compound & symmetry & case & method & remark & result \\
\hline
hexagonal Zr6GaBi2 & No. 189 & (10-10)-oriented surface, 6.6 Å thin film & DFT (r2SCAN) & - & density of states within about 0.2 eV of the Fermi energy 1.113 states/eV per atom \\
cubic Ge7C & No. 215 & V_Ge^× center (next to 4 Ge), 32-site supercell & DFT-PBEsol & - & density of states within about 0.4 eV of the Fermi energy 0.287 states/eV per atom \\
trigonal MnFe2Ni & No. 156 & (11-20)-oriented surface, 6.1 Å thin film & DFT (r2SCAN) & doubtful: the cells may differ in a second way, such as a distortion that only some of them made, so their differences needn't come from the stated change & mean nearest-neighbor separation 2.447 angstrom; film thickness measured between the outermost atomic centers 5.676 angstrom; minimum interatomic distance 2.370 angstrom \\
tetragonal TaCoAl5 & No. 123 & Ta_Al^× center (12-fold site), 28-site supercell & DFT (r2SCAN) & - & density of states within about 0.4 eV of the Fermi energy 0.432 states/eV per atom \\
orthorhombic Sn2Ge8SeS5Te4 & No. 38 & - & DFT (LDA) & doubtful: it includes the strain energy of another functional's geometry & enthalpy of formation -0.18 eV per atom \\
HP2-silicon disulfide & - & - & GW (G0W0 from HSE06) & - & calculated max. energy gap near EF 4.465 eV; calculated HOMO-LUMO gap 4.465 eV \\
B2 PdAl & - & Li_Al center, sublattice concentration 1/16 & DFT (r2SCAN) & - & a-axis length 3.048 angstrom; mean distance between the dopant and its 8 nearest neighbours 2.679 angstrom; relative variation of the volume per atom -0.400 % \\
orthorhombic Zr3GaSe & No. 63 & - & HSE12s & - & calculated band gap Eg 0.00 eV \\
orthorhombic K2PdTe2 & No. 36 & - & DFT (r2SCAN) & - & volume 33.7 Å3/atom \\
rhombohedral BaSrMn2F12 & No. 166 & - & SOGGA11 & doubtful: it includes the strain energy of another functional's geometry & enthalpy of formation -2.69 eV per atom \\
tetragonal ZrTiN2 & No. 99 & Sn_Ti center (site 2 of 4), 25% Sn substitution & r²SCAN+SOC & - & density of states within about 0.4 eV of the Fermi energy 0.377 states/eV per atom \\
hexagonal KPbP & No. 186 & (11-20)-oriented surface, 4.1 Å thin film & HISS & - & calculated lowest direct band-gap energy E_dir 1.636 eV \\
tetragonal TaNbC2 & No. 141 & (001)-oriented surface, 6.7 Å thin film & hybrid DFT (HSE06) & doubtful: it includes the strain energy of another functional's geometry & E_surf 1.66 J m⁻² \\
Y4AgAl3 & - & (110) film, thickness: approx. 10 Å & DFT-PBEsol & - & density of states within about 0.2 eV of the Fermi energy 0.708 states/eV per atom \\
rhombohedral Bi10Se3 & No. 166 & Cl_Se center (3-fold site), sublattice concentration 1/12 & r²SCAN+D3(BJ) & - & calculated HOMO-LUMO gap 0.000 eV \\
rhombohedral KTlPb2Br6 & No. 146 & - & hybrid DFT (HSE06) & - & a-axis length 8.106 angstrom; c-axis length 20.68 angstrom \\